DFT results

[r2SCAN+rVV10 with HSE06 band edges] I4/mmm TiAl3 (001) on P42/mnm GeO2 (100) (remark: this method failed a lab check: a barrier's change between two metals on one substrate): electron barrier height = -0.17 eV, hole barrier height = 3.92 eV
[r2SCAN with HSE06 band edges] Pd3B/GaN (000-1) interface (remark: this method failed its lab check): electron barrier height = 0.68 eV, hole barrier height = 2.47 eV
[r2SCAN with HSE06 band edges] La on Si(111): electron barrier height = 0.13 eV, hole barrier height = 0.99 eV; vs lab value: La on Si: Schottky barrier for electrons = 0.4 eV (n-type), Schottky barrier for holes = 0.7 eV (p-type)
[r2SCAN+rVV10 with HSE06 band edges] Mg(0001) on Ta2O5(100) (B-type pentoxide structure): electron barrier height = 0.45 eV